Simulation summary

Ir(111) with one fcc-bound O atom per four top-layer Ir atoms (2×2 periodicity), surface Ir atom (bonded to 9 Ir, and to N of the adsorbate; 1.3 Å below the adsorbate-free surface's top heavy atom) beside intact adsorbed pyrrole, coverage = 0.98/nm2
functional: PBEsol ΔSCF on r2SCAN+rVV10 geometries
remark: its lab check passed, but had no case like this; a bond of the surface opens
Ir 4f7/2 core-level binding energy (CLBE, Fermi-level reference, aligned to one measured peak): 60.83 eV
XPS chemical shift of Ir 4f7/2 from the substrate component: 0.02 eV